DFT results

Crystal & Symmetry & System & Functional & Remark & Result \\
\hline
GaF3 & Cmcm & neutral F vacancy (site 2 of 4), 24-atom cell & r2SCAN+D4 & - & net spin magnetization integrated over the cell 1 μ_B; largest atomic spin magnetic moment 0.078 μ_B \\
NaHCN2 & No. 57 & neutral N vacancy (3-fold site), 40 atoms per supercell & SCAN+rVV10 & - & net spin magnetization integrated over the cell 0.998 μ_B; largest atomic spin magnetic moment 0.285 μ_B \\
RbKPb2I6 & No. 146 & Te-for-I substitution (site 1 of 2), 1/18 substitution & GGA-PBEsol & doubtful: the moment doesn't fit the electron count, so bands are partly filled on this k-mesh & net spin magnetization integrated over the cell 0.778 μ_B; largest atomic spin magnetic moment 0.386 μ_B \\
rhombohedral perovskite potassium niobate & - & In-for-Nb substitution, 1/7 substitution & AM05 & doubtful & net spin magnetization integrated over the cell 1.973 μ_B \\